First-principles data

rev-vdW-DF2 gives PH(ads) on CoSi2(111) with Si termination (remark: this method missed its lab check) an E_f (vs. PH3(g), H2(g)) of -0.89 eV.

DFT-r2SCAN gives interstitial H next to interstitial O in bixbyite In2O3 (Ia-3) (in its lowest form at each charge) (remark: not checked against measurements) a charge-state -1 relaxation volume, Fermi level pinned to the valence band edge of 11.6 Å^3, a trace of the relaxation volume tensor for q = -1, EF at the CBM of 6.2 Å^3, a formation energy shift per percent of tensile biaxial (001) strain, q = -1, at EF = EV of -122 meV/%, a strain derivative of the defect formation energy for uniaxial stress along [110] (tensile strain positive), charge state -1, EF at the VBM, minimum over defect orientations of -73 meV/% and a max. dE_f/dε over orientations (uniaxial stress ∥ [110], tensile ε > 0, q = -1, EF = E_VBM) of -10 meV/%.